LDA run on F12 In1 Sc1 Y2 (I-42m, tetragonal) (remark: doubtful: it includes the strain energy of another functional's geometry) finished: mixing energy relative to YScF6 and YInF6 in the C2 structure = -3.258 meV per atom